First-principles data

formula  space group  functional  modulus of rigidity (G) [GPa]  elastic modulus [GPa]  experimental value
fcc Ca  -  r2SCAN+rVV10  9  24  shear modulus 7.38 GPa, Young's modulus 20 GPa (fcc)
Er2Cu3Si  Pmm2  r2SCAN  43  113  -
CrTiBr6  #163  r2SCAN+U+rVV10  10  26  -
V7Cr  #139  PBEsol  33  93  -
Sc6MnSb2  #189  r2SCAN  42  105  -
Ti2Al4C5  R-3m  r2SCAN  132  324  -
BaDyFe4O7  #1  r2SCAN+U  34  93  -
BiMnO(AsO4)  #2  r2SCAN  31  80  -
CuGeAsTe  #31  r2SCAN+rVV10  30  79  -
CaPb2  C2/m  r2SCAN+rVV10  16  43  -
ordered Hg0.25Zn0.75O  #6  r2SCAN  20  58  -
Ti2Be17  #166  r2SCAN  157  337  -
LaGdO2  #166  r2SCAN  79  196  -
ordered KBr0.2Cl0.8  #166  r2SCAN  10  26  -
AuPb4  Ccce  r2SCAN  9  25  -
Gd3VO6  #36  r2SCAN  57  151  -
Y4ZnTe3  #63  r2SCAN+rVV10  34  87  -
CsAgTe3  #15  r2SCAN  6  16  -
NdBi2O4Cl  #123  r2SCAN  35  90  -
BaSi6ON8  #44  r2SCAN  110  274  -
Ti3NbIn2N2  #156  LDA  97  244  -
MgHgS2  I-42d  r2SCAN+rVV10  17  46  -
Ti3VN  #10  r2SCAN  91  226  -
MnOCl  #11  r2SCAN+rVV10  25  61  -